According to HSE06 ΔSCF on r2SCAN+rVV10 geometries, a C atom (in C2H5Zn; bonded to 3 H and C) of reacted ZnEt2 (split into C2H5Zn (on Ga and O) and C2H5 (on Ga)) on bare β-Ga2O3(010) (coverage 0.73 per nm²) (remark: not checked against measurements; the surface is metastable, as it has a lower form; other products may be lower) has a C 1s CLS referenced to C bonded to 3 H and C in the free ZnEt2 molecule of 0.23 eV.